r2SCAN meta-GGA run on Cu2LaSe4Y in P3m1 finished: E_form = -1.4 eV/atom
evGW0 run on Ba2O(O2) in P4/mmm finished: calculated energy band gap = 3.2 eV
r2SCAN+U run on Na2Ni3RuO8 in C2/m finished: E_form = -1.2 eV/atom
GGA-PBE run on Cr2O6Re in P4_2/mnm finished: E_form = -1.8 eV/atom